With HSE06 hybrid DFT, we obtain for TlCaSCl (space group R3m, No. 160) (remark: doubtful: it includes the strain energy of another functional's geometry) an energy of formation of -1.67 eV/atom.
With DFT (PBEsol), we obtain for a RbCl<sub>2</sub>F(0 1 0) slab (space group Cm, No. 8) (slab thickness = 9.2 Å) an electron affinity of 3.60 eV.
Calculations on the (010) surface of FePd5 (space group Cmmm) (22.9 Å film) with SOGGA (remark: doubtful: it includes the strain energy of another functional's geometry) yield a surface energy of 1.93 J/m2.
With r2SCAN meta-GGA, we obtain for the (11-20) face of lead sulfide (PbS) (space group P6<sub>3</sub>/mmc, No. 194) (slab thickness = 4.1 Å) a surface energy of 0.24 J/m2.